Simulation summary

- TbNbRu2 [Fm-3m, no. 225]: r²SCAN atomic volume 17 Å³ per atom
- K3SbS3 [P213, no. 198]: r2SCAN+rVV10 static εr 8
- Ca5Al2Sb6 [Pbam, no. 55]: r2SCAN+rVV10 calculated Kane energy parameter of the lowest vertical band-to-band transition 0.02 eV
- Mn2CrI4Br2 [C2/m, no. 12]: HSE calculated direct gap Eg^dir 2.45 eV